Within PET-MAD-S 1.6 (machine-learned potential), AgPd<sub>7</sub> intermetallic (#12) is found to have an alloy formation energy referenced to the P63/mmc phases of silver and palladium of -12.06 meV/atom.
Ag<sub>3</sub>Pd<sub>5</sub> intermetallic (#44) was studied in AM05 (remark: doubtful: it includes the strain energy of another functional's geometry), where its alloy formation energy referenced to the P63/mmc phases of silver and palladium equals -42.65 meV/atom.